Calculated properties

1. Ag_1 on Pt(111): r2SCAN+rVV10 (remark: the program warned about an electronic state) distance to the nearest Pt atom (at its lowest site) 2.70 Å, height above the clean surface's outermost atom (at its lowest site) 2.13 Å, Bader charge (at its lowest site) 0.33 e, magnitude of its Hirshfeld spin moment (at its lowest site) 0.00 μB, energy in the hcp hollow less that in the fcc hollow 0.047 eV